Simulation summary

compound; system; method; remark; result
surface dissociation step AlFI2* + * → AlFI* + I* on Al/Co-terminated CoAl(110); -; optB88-vdW//rev-vdW-DF2; the same calculation in rev-vdW-DF2 missed its lab check; saddle-point energy with respect to the gaseous reactant -3.19 eV
monoclinic Ga2O3; In dopant on a Ga site (In_Ga), lowest formation energy configuration for each q; DFT-r2SCAN; not checked against measurements; "lowest principal elastic dipole moment at charge 0 (positive sign: defect expands the lattice) 8.3 eV; middle principal value of the elastic dipole tensor Pij at q = 0 (positive = expands the crystal) 9.7 eV; maximum eigenvalue of the elastic dipole tensor Pij for q = 0 (positive = expansive) 11.2 eV"